| Crystal | Symmetry | Case | Method | Remark | CBM effective mass [m₀] |
|---|---|---|---|---|---|
| Ga$_{3}$Se$_{2}$S | P3m1, trigonal | ε$_{biax}$ = +0.75% in the (0001) plane | TASK | doubtful: the cell may not be fully relaxed | 0.30 |
| ordered ZnSiP$_{1.5}$Sb$_{0.5}$ | C2, monoclinic | fixed Zn$_{2}$Si$_{2}$As$_{3}$Sb cell | PBEsol | - | 0.13 |
| Sn2Cd6S7Se | P3m1 | - | TASK | - | 0.99 |
| silicon(IV) bromide | C2/c, monoclinic | - | r2SCAN+D3(BJ) | - | 0.73 |
| MgMnSe2 | P-4m2 | +1% biaxial strain in the (001) plane | mTASK | - | 0.22 |
| Ga3AlTeSe3 | P3m1 | at 4 GPa | rev-vdW-DF2 | - | 0.36 |
| ordered W$_{0.5}$Mo$_{0.5}$S$_{0.25}$Se$_{1.75}$ | P3m1, trigonal | - | LDA | - | 0.69 |
| AlBiO$_{3}$ | C2/m, monoclinic | fixed ScBiO$_{3}$ cell | WC | - | 1.11 |
| Sn$_{3}$Cl$_{4}$Br$_{2}$ | P$\bar{3}$m1, trigonal | - | SCAN+rVV10 | - | 0.63 |
| MgCdZn$_{4}$Se$_{6}$ | P3m1, trigonal | uniaxial strain ε = -1.5% along [1$\bar{1}$00] | PBEsol | - | 0.10 |
| SrTiPb$_{2}$O$_{6}$ | F$\bar{4}$3m, cubic | - | PBEsol | - | 0.37 |
| SrPbCl$_{6}$ | R$\bar{3}$m, rhombohedral | fixed SrPtCl$_{6}$ cell | r2SCAN+D3(BJ) | - | 0.20 |
| ordered PbS$_{0.5}$Te$_{0.5}$ | R3m, rhombohedral | ε$_{biax}$ = +1% in the (0001) plane | PBEsol | doubtful | 0.13 |
| Rb3PoF | Pm-3m | - | mBEEF | - | 0.25 |
| Mg$_{3}$Mn$_{3}$Se$_{2}$Te$_{4}$ | P3m1, trigonal | - | TASK | - | 2.45 |
| ordered CuIn$_{0.5}$Ga$_{0.5}$O$_{2}$ | P$\bar{6}$m2, hexagonal | - | PBEsol | - | 0.51 |